Simulation summary

Calculations on Cu6SbAsS8 (space group Pm) (-2.4% biaxial strain in the (100) plane) with DFT-PBE yield a cell volume per atom of 18.7 Å^3/atom.

Calculations on Ga8 S3 Se5 (space group P3m1, no. 156) with PET-OMat-S+D3(BJ) (machine-learned potential) yield an elastic stiffness constant C44 of 10.18 GPa.